Calculated properties

Within r2SCAN+rVV10, K2Sr6Cd7Ge39 (#146) (temperature: 300) is found to have a c-axis κ_lat at 300 K from first-principles Boltzmann transport (r²SCAN) of 0.45 W/m·K.